Calculated properties

compound  symmetry  functional  result
C32H28Cl2CuN4O2  P-1  r2SCAN+rVV10  effective density of valence states at 300 K 6.4e+20 per cm³; distance to the next valence band of its spin 0.35 eV; distance to the valence top of the other spin 0.37 eV
tetragonal TaMnPt2 intermetallic  P4/mmm, No. 123  DFT (r2SCAN)  nearest neighbours (Pt–Pt) 2.75 Å; nearest neighbours (Ta–Mn) 2.75 Å
orthorhombic Ag2Au4Al intermetallic  Cmmm, No. 65  DFT (r2SCAN)  plasma frequency 6.71 eV; rms Fermi velocity 11.0 ×10⁵ m/s; resistivity times mean free path 12.7 ×10⁻¹⁶ Ω m²; lowest plasma frequency 5.94 eV; highest plasma frequency 7.16 eV; resistivity times mean free path along best axis 10.8 ×10⁻¹⁶ Ω m²
Sr4PaNp3N8  R-3m  DFT (r2SCAN)  calculated band gap with spin-orbit coupling 0.00 eV
monoclinic thallium cadmium bromide Tl2CdBr8  C2/m, No. 12  r2SCAN+rVV10  calculated band gap 1.5 eV
monoclinic La2Y3Pt2 intermetallic  C2/m, No. 12  DFT (r2SCAN)  bulk modulus 49 GPa
orthorhombic yttrium gold germanide Y3Au4Ge4  Immm, No. 71  DFT (r2SCAN)  density 10.1 g/cm³
LaZrTe3  C2/m  r2SCAN+rVV10  elastic constant (C46) -1.7 GPa